Nb2O5 in I4/mmm | PBE0@PBE | calculated bandgap 3.57 eV; vs observed: Nb2O5 (phase not stated): band gap = 3.4 eV (n-type)
Ni3CoTi4Si4 in Pm, (001) biaxial strain, ε = +2% | SCAN | electronic density of states near the Fermi level (within about 0.4 eV) 0.601 states/eV per atom
AlIn2YO6 in R3 | B3LYP | calculated bandgap 4.59 eV
CrCaP in I4_1md | GGA-PBE | formation energy per atom -0.42 eV atom⁻¹
ZnCd4Mg2S7 in R-3m | GGA-PBE | calculated minimum direct band gap 0.585 eV
SnO2 in Fddd | GGA-PBEsol | CBM effective mass 0.37 m0; vs observed: SnO2 (P42/mnm): electron mass = 0.3 m_e (density-of-states)
AlGa2P3 in P3m1 | DFT-LDA | V/N 19.8 Å3/atom
Mo3TaS7Te in Cm | PBE+D3(BJ) | formation energy per atom -0.94 eV atom⁻¹